Simulation summary

Formula	Space group	Case	Theory	Remark	Theoretical gap between filled and empty levels [eV]
KGa	Pnma	neutral He interstitial, 32-atom cell	MS0	-	0.000
Rb2NiF4	I4/mmm, #139	neutral Ni vacancy, periodic cell with 28 atoms	N12	doubtful	0.239